Simulation summary

the aqueous equilibrium [WO3(OH)]⁻ + C4H6O5 ⇌ [WO2(C4H4O5)(OH)]⁻ + H2O (ligand, in any protonation state: L-malate) was studied in DLPNO-CCSD(T)/CBS//B3LYP-D4 plus ωB97M-V/SMD solvation with no outer waters (remark: not checked against measurements, and ωB97M-V/SMD's mean absolute error on binding constants is 9.3 log units), where its log K at 25 °C equals 6.7.
the aqueous equilibrium [Sb(OH)3] + H4SiO4 ⇌ [Sb(H3SiO4)(OH)2] + H2O (ligand, in any protonation state: silicate) was studied in r²SCAN-D4/SMD//B3LYP-D4 with 12 explicit outer waters (remark: not checked against measurements, and ωB97M-V/SMD's mean absolute error on binding constants is 2.5 log units), where its log K at 25 °C equals 0.0.
Within r²SCAN-D4/SMD//B3LYP-D4 with no outer waters and a literature proton hydration energy, the aqueous equilibrium [Ru(OH)4(H2O)2] + NO3⁻ + H⁺ ⇌ [Ru(NO3)(OH)3(H2O)2] + H2O (ligand, in any protonation state: nitrate) (remark: not checked against measurements, and ωB97M-V/SMD's mean absolute error on binding constants is 9.3 log units) is found to have a log K at 25 °C of 5.3.
the aqueous equilibrium [Hf(C6H4O2)(OH)4]²⁻ + C6H6O2 ⇌ [Hf(C6H4O2)2(OH)2]²⁻ + 2 H2O (ligand, in any protonation state: catecholate) was studied in ωB97M-V/C-PCM//B3LYP-D4 with no outer waters (remark: not checked against measurements, and ωB97M-V/SMD's mean absolute error on binding constants is 9.3 log units), where its log K at 25 °C equals 10.5.